ZrMoSn2S8 in C2/m, -1.2% uniaxial strain along [100] by DFT-r2SCAN -> maximum first-shell bond length around molybdenum 2.433 Å, ⟨ε_⊥⟩ 0.308 %
MoV2O8 in C2/m, no. 12, 2 GPa by DFT-r2SCAN -> maximum first-shell bond length around molybdenum 1.918 Å, volume change -1.151 %
D0a Ni3Mo by DFT-r2SCAN -> maximum first-shell bond length around molybdenum 2.571 Å
MoIrCo5Al in Amm2, -1.5% biaxial strain in the (100) plane by DFT-r2SCAN -> maximum first-shell bond length around molybdenum 2.621 Å, lattice strain perpendicular to the (100) planes 1.024 %
Mo5Nb2 in C2/m, no. 12, (001) biaxial strain, ε = -3% by DFT-r2SCAN -> maximum first-shell bond length around molybdenum 2.793 Å, lattice strain perpendicular to the (001) planes 2.618 %
CoMoGe in Pnma, no. 62, 2 GPa by DFT-r2SCAN -> maximum first-shell bond length around molybdenum 2.859 Å, volume change -0.846 %
CoIr2Mo in Ama2, no. 40, +1% [100] uniaxial strain by DFT-r2SCAN -> maximum first-shell bond length around molybdenum 2.762 Å, ⟨ε_⊥⟩ -0.238 %
Cr2MoGe in Ama2, no. 40, (010) biaxial strain, ε = -2% by DFT-r2SCAN -> maximum first-shell bond length around molybdenum 2.916 Å, lattice strain perpendicular to the (010) planes 1.658 %
Ta3W2Mo3 in Pmmm by DFT-r2SCAN -> maximum first-shell bond length around molybdenum 2.793 Å
Re2Mo2S5TeSe2 in Pm, no. 6, +0.5% [100] uniaxial strain by r²SCAN+D3(BJ) -> maximum first-shell bond length around molybdenum 2.729 Å, ⟨ε_⊥⟩ -0.085 %
MoWSSe3 in Pm, no. 6, -0.8% [010] uniaxial strain by r²SCAN+D3(BJ) -> maximum first-shell bond length around molybdenum 2.540 Å, ⟨ε_⊥⟩ 0.169 %
MoP2 (molybdenum diphosphide) in Cmc21, no. 36 by DFT-r2SCAN -> maximum first-shell bond length around molybdenum 2.509 Å